Computed values

[LAK on r2SCAN geometries] amorphous InGaZnO4 of low density (5.53 g/cm³), O atom (bonded to 1 In and 2 Ga; 2.11 Å from the defect) at interstitial H (charge +1; as a hydroxyl; nearest metals In at 2.6 Å, In at 2.6 Å, Zn at 2.8 Å, Ga at 3.0 Å and Ga at 3.0 Å) (remark: such values missed their lab check; a learned potential made the glass): electric quadrupole coupling constant C_Q of the O-17 nucleus = 4.02 MHz